Calculated properties

According to r2SCAN+rVV10, the reaction [C2H3O2]* + Ru(chd)(CO)3 → [C2H3O2]Ru(chd)(CO)2* + CO (Ru(chd)(CO)3 = tricarbonyl(1,3-cyclohexadiene)ruthenium) at a full inhibitor layer of acetic acid (bound by AcOH + OH* → C2H3O2* + H2O; 0.7 per nm²) on methylated a-SiO2 (SiOCH model) with 2.8 Si-CH3 and 1.4 OH per nm² (in-plane cell area 1.45 nm²) (remark: an unconfirmed saddle; one patch of a glass that a learned potential made; the slab may have a lower form) has a reacting Ru-O distance at the transition state of 2.91 Å and a reacting Ru-C distance at the transition state of 2.99 Å.
At the r2SCAN+rVV10 level, the reaction [C5H7O2]* + Ru(tmm)(CO)3 → [C5H7O2]Ru(tmm)(CO)2* + CO (Ru(tmm)(CO)3 = tricarbonyl(trimethylenemethane)ruthenium) at a full inhibitor layer of acetylacetone (enol) (bound by Hacac + OH* → C5H7O2* + H2O; 3.1 per nm²), less one molecule per cell, on a-Ta2O5 with an OH site density of 4.7 sites/nm² (in-plane cell area 1.27 nm²) (remark: one patch of a glass that a learned potential made; the slab has a lower form) shows a reacting Ru-O distance at the transition state of 2.85 Å and a reacting Ru-C distance at the transition state of 2.81 Å.